Computed values

Calculations on a Hf atom (bonded to 6 O at 2.04 to 2.17 Å; 2.2 Å from the defect's centre; 6.2 Å into the monoclinic HfO2 from the other interface) at an O vacancy (charge +1; spin moment 1 μB; 5.9 Å into the monoclinic HfO2 from the interface) in a stack of (001)-oriented monoclinic HfO₂ on amorphous SiO₂ with r²SCAN ΔSCF on HSE06 geometries (remark: atoms' shifts narrowly missed their lab check; one small model of the interface; the mean of any spin-split line; includes a move of the unpaired electrons, which photoemission may not show; the frozen core made Hf's shifts 21% too large in test molecules) yield a defect-induced shift in the Hf 4f binding energy of the same atom of 0.03 eV.
With r²SCAN ΔSCF, we obtain for a Hf atom (bonded to 6 O at 2.05 to 2.23 Å and 1 N at 2.17 Å; bonded to the added N; 2.7 Å into the monoclinic HfO2(001) from the electrode's outer plane) at interstitial N (1.4 Å outside the electrode's outer plane) in a stack of monoclinic HfO2(001) between TiN(111) electrodes (remark: atoms' shifts narrowly missed their lab check; one small model of the interface; without the defect, a final state screened by an electron from the metal, up to 1 eV under the poorly screened one; a final state screened by an electron from the metal, up to 1 eV under the poorly screened one; the frozen core made Hf's shifts 21% too large in test molecules) a defect-induced shift in the Hf 4f binding energy of the same atom of 0.34 eV.
With PBEsol ΔSCF on HSE06 geometries, we obtain for a Hf atom (bonded to 5 O at 2.00 to 2.07 Å; 2.7 Å from the defect's centre; 2.1 Å into the amorphous HfO2 from the SiO2/HfO2 interface nearest the channel's lower face) at interstitial H (charge +1; 2.4 Å into the amorphous HfO2 from the SiO2/HfO2 interface nearest the channel's lower face) in a stack of HfO₂/SiO₂ gate stack on Si(110) (remark: atoms' shifts narrowly missed their lab check; one small model of the interface; a final state kept from drawing electrons into an empty level; the frozen core made Hf's shifts 21% too large in test molecules) a ΔEB(Hf 4f) referenced to the average line position inside the a-HfO₂ layer without the defect of 0.31 eV, a ΔE_init(Hf 4f) relative to the mean binding energy inside defect-free a-HfO₂ of 0.20 eV and a screening contribution to the Hf 4f binding-energy shift with respect to the average inside the a-HfO₂ without the defect of 0.11 eV.